vacancy-compensated Ba-doped Hf$_{0.5}$Zr$_{0.5}$O$_{2}$ in the antipolar Pbca structure, 6.25% Ba on cation sites, 3.12% V_O on O sites, lattice-matched to the polar phase's (111) plane under -2% biaxial strain, own minimum-energy orientation, cation disorder from a single Hf$_{15}$Zr$_{15}$Ba$_{2}$O$_{62}$ SQS by r2SCAN+rVV10 => effective CN of Ba 7.3, mean bond length around Ba 2.631 Å, effective CN of Hf 6.6, mean bond length around Hf 2.114 Å, effective CN of Zr 6.5, mean bond length around Zr 2.131 Å
vacancy-compensated Ba-doped ZrO$_{2}$ in the antipolar Pbca structure, 6.25% Ba on cation sites, 3.12% V_O on O sites, lattice-matched to the polar phase's (001) plane under +2% biaxial strain, own minimum-energy orientation, cation disorder from a single Zr$_{30}$Ba$_{2}$O$_{62}$ SQS by r2SCAN+rVV10 => effective CN of Ba 7.1, mean bond length around Ba 2.656 Å, effective CN of Zr 6.5, mean bond length around Zr 2.149 Å, effective CN of O 3.2, mean bond length around O 2.148 Å